First-principles data

compound  space group  case  method  distance from the Au atom to its nearest neighbour, B (charge +1) [Å]  distance from the Au atom to its nearest neighbour, B (charge -1) [Å]  distance from the Au atom to its nearest neighbour, B (charge -2) [Å]  distance from the Au atom to its nearest neighbour, B (charge -3) [Å]
Al7BN8  Cm  interstitial Au, an ordered alloy  DFT-HSE06  1.97  1.94  1.96  1.98